According to ωB97M(2)//PBE0-D3(BJ), the gas-phase reaction RuF3 + NH3 → RuF2(NH2) + HF (remark: not checked against measurements; a ground state's spin is unsure) has an enthalpy change of the reaction at 298 K of -27.5 kJ/mol.